First-principles data

r2SCAN meta-GGA predicts that K3Zn2F9 (space group P-3m1, No. 164) has a resistivity × MFP, worst axis of 320 ×10⁻¹⁶ Ω m² and a current spin polarization of -100 %.
r2SCAN+rVV10 predicts that Sr2PdAu3Bi4 (space group P-4m2, No. 115) has a Drude plasma frequency of 3.47 eV, a root mean square (RMS) electron velocity on the Fermi surface of 6.14 ×10⁵ m/s, a figure of merit ρ_0λ of 27.6 ×10⁻¹⁶ Ω m², a smallest principal plasma frequency of 2.37 eV, a maximum plasma frequency of 3.90 eV and a ρ × λ (best axis) of 22.8 ×10⁻¹⁶ Ω m².
r2SCAN meta-GGA gives Cu8Au4Ga (space group Pmm2) a CIE L* of 85, an a* coordinate in CIELAB color space of 2, a b* coordinate in CIELAB colour space of 8 and a C* of 8.
r2SCAN+rVV10 gives C14H14MnN2O5S2 (space group C2/c, No. 15) a conduction-band mass along the layers of 3.1 mₑ, an n-type DOS effective mass of 1.6 mₑ, a conduction-band effective DOS at 300 K of 5e+19 per cm³, a gap to the next-higher conduction band in the same spin channel of 0.00 eV, a ΔE from CBM to opposite-spin CBM of 0.10 eV and a hole DOS effective mass of 16 mₑ.
r2SCAN meta-GGA gives TlSc2F7 (space group Cmmm) an average volume per atom of 14.3 Å³/atom.
r2SCAN meta-GGA gives CaRh6Si4 (space group P-6m2) a Bader partial charge averaged over Ca sites of 1.40 e, a Bader partial charge averaged over Rh sites of -0.71 e and a Bader partial charge averaged over Si sites of 0.71 e.
r2SCAN shifted to the HSE06 gap gives MgSnF6 (magnesium hexafluorostannate) (space group R-3, No. 148) a direct-transition absorption onset at α = 1 × 10⁴ cm⁻¹ of 8.08 eV, a calculated offset of the absorption onset above the band gap of 0.28 eV, a direct-transition absorption onset at α = 10 × 10⁴ cm⁻¹ of 8.37 eV, an α at 589 nm (direct transitions only) of 0.00 per μm and an ideal solar cell efficiency η (thickness L = 0.5 μm, direct absorption) of 0.0 %.
r2SCAN meta-GGA predicts that La3Fe2Ge7 (space group Cmmm, No. 65) has a net magnetic moment μ of 0.00 Bohr magnetons per atom.
r2SCAN meta-GGA gives Nb2Pd9Te (space group P4/mmm, No. 123) an average volume per atom of 16.0 Å³/atom.
r2SCAN meta-GGA predicts that Sc2Rh (space group Fddd) has a 3d-projected local density of states at the Fermi level per eV per scandium atom of 0.83 and a 4d-projected local density of states at the Fermi level per eV per rhodium atom of 0.18.
HSE06 hybrid DFT gives CaY2GeC (space group P4/mmm, No. 123) a calculated electronic band gap of 0.00 eV.
r2SCAN meta-GGA gives SrMg7Zn5 (space group Imm2, No. 44) a C44 of 33.0 GPa, a C55 of 31.2 GPa and a C66 of 28.1 GPa.